DFT results

PBEsol gives SrCaTiMnO6 (space group Pmmm) (-0.75% (001) biaxial strain) an a-axis lattice constant of 3.796 Å, a length of lattice vector b of 5.320 Å, a cell parameter along the c axis of 5.400 Å, a density of 4.971 g cm⁻³, a mean NN distance of 2.033 Å and a minimum first-shell coordination distance d_min of Ti of 1.898 Å.